| Formula | Space group | Method | Remark | Calculated band gap [eV] |
|---|---|---|---|---|
| Cd$_{3}$Zn$_{2}$Se$_{3}$Te$_{2}$ | R3m, no. 160 | WC | doubtful: the gap is so narrow that the bands may be crossed or inverted | 0.1 |
| ZnMnZr$_{2}$ | P4/mmm, no. 123 | HSE | - | 0.0 |